Calculated properties

| Compound | Space group | Case | Method | Result |
|---|---|---|---|---|
| IrTaGe | F-43m | temperature: 300, grain: 20 | Boltzmann equation in r2SCAN+rVV10 | mean lattice thermal conductivity at 300 K by the Boltzmann equation in r2SCAN 35.63 W/(m K); lattice thermal conductivity in its worst direction at 300 K by the Boltzmann equation in r2SCAN 35.63 W/(m K); ratio of the best direction's lattice thermal conductivity to the worst's at 300 K by the Boltzmann equation in r2SCAN 1.00; mean width of the phonons, as a share of their frequency, at 300 K by the Boltzmann equation in r2SCAN 0.23 %; share of the lattice thermal conductivity that is tunnelling between modes at 300 K by the Boltzmann equation in r2SCAN 0.46 %; mean lattice thermal conductivity in r2SCAN with dispersion forces at 300 K in grains of 20 nm 8.1 W/(m K) |
| TaAg3Te4 | P-43m | temperature: 300 | Boltzmann equation in r2SCAN+rVV10 | mean lattice thermal conductivity at 300 K by the Boltzmann equation in r2SCAN 2.23 W/(m K); lattice thermal conductivity in its worst direction at 300 K by the Boltzmann equation in r2SCAN 2.23 W/(m K); ratio of the best direction's lattice thermal conductivity to the worst's at 300 K by the Boltzmann equation in r2SCAN 1.00; mean width of the phonons, as a share of their frequency, at 300 K by the Boltzmann equation in r2SCAN 2.13 %; share of the lattice thermal conductivity that is tunnelling between modes at 300 K by the Boltzmann equation in r2SCAN 2.32 % |